We ran PET-OMat-S (machine-learned potential) on Ag3Hf3Hg2MgTi3 in Cmm2, #35 (uniaxial strain ∥ [010]: +0.5%) and found that its volume is 19.5 Å³ per atom.
When Fe2Ni3Pd2 in C2/m, #12 (ε_biax = +0.8% in the (001) plane) is calculated with PET-OMat-S (machine-learned potential), the volume is 12.1 Å³ per atom.
When Hf3O8Sn in R-3m, #166 is calculated with PET-OMat-S (machine-learned potential), the volume is 11.0 Å³ per atom.
When GeMn8 in I4/mmm, #139 (ε_biax = +1.6% in the (001) plane) is calculated with HSEsol, the volume is 10.5 Å³ per atom.